Simulation summary

crystal & space group & case & method & remark & WF [eV] \\
\hline
Lu-Ag-Sn compound LuAgSn & - & slab cut parallel to the (10$\bar{1}$0) plane, approximately 8 Å thick, with Au on the outermost Ag sites & BEEF-vdW & - & 4.84 \\
HfRuSb & F-43m & (110) surface, 4.4 Å film & DFT-r2SCAN & - & 4.03 \\
calcium sulfide (Ca$_{4}$S$_{3}$) & R$\bar{3}$m & (10$\bar{1}$1) surface, 3.4 Å thick film & DFT-HSE06 & - & 2.93 \\
Ru-Ir-Pd compound RuIrPd & P3m1 & (11$\bar{2}$0) surface, 4.1 Å thick film & DFT-HSE06 & - & 4.52 \\
Ni-Cu-Al compound NiCuAl & Cmcm & (001) surface, 7.6 Å thick film & DFT (LDA) & - & 4.93 \\
Ca-La-Ag compound CaLa$_{2}$Ag$_{6}$ & P6/mmm & (10$\bar{1}$0) surface, 7.1 Å thick film & DFT-r2SCAN & - & 3.48 \\
CuSrAsF & P4/nmm & (101) surface, 11.0 Å thick film & DFT-HSE06 & - & 3.01 \\
titanium aluminum oxide (Ti$_{3}$AlO) & Cmcm & (110) surface, 11.6 Å thick film & DFT-HSE06 & - & 3.44 \\
Sc-Ru-In compound ScRuIn & P$\bar{6}$2m & (10$\bar{1}$0) surface, 17.5 Å thick film & DFT (LDA) & - & 4.17 \\
lanthanum silver antimonide (LaAgSb$_{2}$) & P4/nmm & (100) surface, 6.6 Å thick film & WC & - & 4.19 \\
copper niobium selenide (CuNb$_{2}$Se$_{6}$) & - & ultrathin sheet & DFT-HSE06 & - & 5.26 \\
Cu2InSn & Pmmn & (001) surface, 14.2 Å film & DFT (LDA) & - & 4.19 \\
In3AlP4 & R-3m & (11-20) surface, 9.5 Å film & DFT-PBEsol & - & 4.84 \\
Ca-Mg-Y-Zn compound CaMgYZn & F$\bar{4}$3m & (110) surface, 7.8 Å thick film & AM05 & - & 2.39 \\
ZrHf$_{4}$C$_{2}$N$_{3}$ & I4mm & (110) surface, 6.8 Å thick film & DFT-HSE06 & doubtful & 2.50 \\
zirconium molybdenum nitride (ZrMoN$_{2}$) & Pnma & (010) surface, 6.1 Å thick film & DFT (LDA) & - & 3.53 \\